Computed values

TS of water-induced Ge–Si bond cleavage in Ge(SiH₃)(OH)₂–SiH₃, a SiGe cluster model, in aqueous solution, 1 further explicit water, in pure water, direct path with no adduct; at this point: Ge-O forms, Ge-Si breaks and H transfer by B3LYP-D4/C-PCM => Ge–Si distance to the leaving group 3.353 Å, absolute value of the imaginary frequency 118 cm⁻¹, Ge-O distance (forming bond) 1.934 Å, angle between the incoming and leaving groups at the reaction center 71 degrees